First-principles data

compound & symmetry & system & functional & remark & result \\
\hline
W(110) (clean surface) & - & HfI4 adsorbed on a full inhibitor layer of ethanol (bound by EtOH → C2H5O* + ½ H2; 6.7 per nm²), 1.48 nm² surface unit cell, gas-phase pressure of 10 Pa & transition-state theory on optB88-vdW//r2SCAN+rVV10 & not checked against measurements; with estimated vibrations & log10 of the equilibrium fractional coverage by the intact molecule, ignoring reactions (250 °C) -7.7 \\
hydroxylated α-Al$_2$O$_3$ (0001) facet with bridge-bonded OH at a surface concentration of 15.3/nm² & - & Cl atom (in Cl2Zr; bonded to Zr; accepting an H bond from O) of the adsorbed product of the step O-H* + O-ZrCl3* → (O)2ZrCl2* + HCl (earlier: ZrCl4 binds at O-H and loses Cl as HCl), adsorption density 0.73 nm⁻² & r2SCAN ΔSCF on r2SCAN+rVV10 geometries & its lab check passed, but had no case like this; the product may have lower forms & core-level Cl 2p3/2 binding energy (from the vacuum level of the adsorbate-free surface, calibrated to one measured line) 202.67 eV \\
amorphous TiO2 with 4.1 OH per nm² & - & reaction C2H3O2* + H2O → AcOH + OH* at a full inhibitor layer of acetic acid (bound by AcOH + OH* → C2H3O2* + H2O; 4.1 per nm²), 1.46 nm² cell & optB88-vdW//r2SCAN+rVV10 & r2SCAN+rVV10 missed its lab check on layers' densities and losses; includes a rearrangement of the surface; one patch of a glass that a learned potential made & activation barrier (from the adsorbed state) 0.01 eV \\
acac-release step SiHOC(CH$_3$)(CHC(CH$_3$)(O))* ⟶ acac* + SiH* at the Mo(110) surface & - & acac: acetylacetonate & RPBE//rev-vdW-DF2 & not checked against measurements & reaction energy (each species adsorbed separately) -0.94 eV \\
4H-SiC(11$\bar{2}$0) that is otherwise covered with H & - & reaction SiF4(g) → SiF3* + F* (dissociative adsorption; SiF3 goes to the C atom and F to the Si atom) at two bonded surface atoms (bare Si and bare C), lateral cell area of 1.07 nm² & HSE06-D3(BJ)//r2SCAN+rVV10 & not checked against measurements & adsorption energy before reaction (negative if bound) -0.39 eV; reaction energy (from the separated reactants to the product) -2.86 eV \\
isolated Au atom on suspended defect-free graphene, strained 6% biaxially in tension & - & as adsorbed & r2SCAN+rVV10 & - & Bader charge of Au -0.04 e; Hirshfeld moment of Au 0.72 μB; net spin moment 1 μB; shortest Au-C distance 2.23 Å \\
amorphous InGaZnO4 of low density (5.53 g/cm³) & - & O atom (bonded to 1 In and 2 Zn; 3.31 Å from the defect) at an O vacancy (charge 0; the missing O was bonded to 1 In, 2 Ga and 1 Zn; nearest metals Ga at 1.7 Å, Zn at 1.8 Å, In at 2.4 Å, Ga at 2.5 Å and Ga at 3.4 Å) & LAK on r2SCAN geometries & such values missed their lab check; a learned potential made the glass & quadrupole coupling C_Q of ¹⁷O 4.44 MHz \\
gas-phase dissociative ionization e⁻ + Rh(acac)(C4H6) → Rh(C4H6)⁺ + acac + 2 e⁻ & - & acac: acetylacetonato, ligand: butadiene & ωB97M-V//ωB97X-D3(BJ) & not checked against measurements & thermochemical threshold energy at 0 K 10.45 eV \\
clean Ge(100)-p(2×2) with buckled dimers & - & surface Ge atom (bonded to 3 Ge, and to I of the adsorbate; 0.5 Å below the adsorbate-free surface's top heavy atom; one of 2 alike) beside reacted SiH2I2 (split into H2ISi (on Ge) and I (on Ge)), adsorption density 0.78 nm⁻² & HSE06 ΔSCF on r2SCAN+rVV10 geometries & its lab check passed, but had no case like this; a 3p hole stands in for the 3d one; other products may be lower & core-level Ge 3d5/2 binding energy (from the vacuum level of the adsorbate-free surface, calibrated to one measured line) 34.24 eV; core-level Ge 3d5/2 binding-energy shift (relative to the substrate's own line) 0.42 eV \\
wurtzite AlN with Mg on 16.7% of the cation sites and Si on 16.7% of the cation sites & - & (0001) film at -1% biaxial strain, one quasi-random Al32Mg8Si8N48 cell & r2SCAN+rVV10 & - & effective coordination number of Al 3.9; mean bond length of Al 1.875 Å; effective coordination number of Mg 3.9; mean bond length of Mg 2.016 Å; effective coordination number of Si 3.9; mean bond length of Si 1.763 Å \\
aqueous-phase Zn–O bond scission by HF in the Zn(OH)(H$_2$O)$_2$–OZn(OH)(H$_2$O)$_2$ cluster model of In-, Ga-, Zn- or Sn-based oxides (IGZO, ITO, etc.) & - & with 3 extra explicit water molecules and 1 M etchant, route where the new group first attaches to the metal & r2SCAN-D4/SMD//B3LYP-D4 & this method missed its lab check; the metal has fewer neighbors than in many solids, so may react far more easily than its film; the metal may hold too few waters; ωB97M-V's barriers on metals are below measured ones; forms with a further bridge, which can be much lower, were left out & Gibbs energy barrier at 25 °C (largest rise from the reactants or any minimum reached first) 30.3 kJ/mol; log10 of the Eyring rate per bond in s⁻¹ (25 °C, 1 mol/L of etchant) 7.5 \\
dissociation of ScCl$_3$(AsH$_3$) into ScCl$_2$(AsH$_3$) and Cl in the gas phase & - & - & ωB97M-V//ωB97X-D3(BJ) & not checked against measurements; unsure, as CCSD(T) disagrees & bond dissociation energy at 0 K 5.16 eV \\
Ta & Im-3m & free-standing 3.04 nm thick (110) film, 13 atomic layers, 300 K, current along [1-1-1], by projection on atomic spheres & DFT-r2SCAN & a lower magnetic state may have been missed & share of the ballistic conductance (layer 1 from the top) 7.8 %; share of the ballistic conductance (layer 2 from the top) 6.1 %; share of the ballistic conductance (layer 3 from the top) 7.7 %; share of the ballistic conductance (layer 4 from the top) 8.0 %; share of the ballistic conductance (layer 5 from the top) 8.1 %; share of the ballistic conductance (layer 6 from the top) 8.2 % \\
amorphous Si3N4 with 4.3 NH2 and 4.3 NH per nm² & - & reaction MoF6 → MoF5* + F* (opening one of the surface's Si-N bonds), 1.16 nm² cell & r2SCAN+rVV10 & this method missed its lab check on barriers; its edge-sharing tetrahedra may be unusually reactive; one patch of a glass that a learned potential made; the slab has a lower form & activation barrier (from the adsorbed state) 0.59 eV; transition-state energy (relative to the separated reactants) -0.64 eV \\
Br in place of one Si atom in the top plane of the Ni/Si-terminated NiSi(111) surface & - & axes b < a < c & r2SCAN+rVV10 on rescaled rev-vdW-DF2 geometries & the same calculation in rev-vdW-DF2 missed its lab check on pure metals; metastable, as the impurity lies lower away from the site & substitution energy (Br taken from gaseous HBr minus ½ H2, Si returned to solid Si) -0.07 eV; segregation energy (from the like site 4.9 Å deep, negative if this site is favored) -3.49 eV \\
cubic AlLi & No. 227 & Li–Al vacancy pair & PBEsol + transition-state theory with r2SCAN vibrations & the same calculation in r2SCAN missed its lab check on diffusion in compounds; its lowest form is 2 × Li vacancy plus Li on Al's site; a lower path may exist & log10 of the defect's own diffusion coefficient in cm²/s at 300 °C -11.8 \\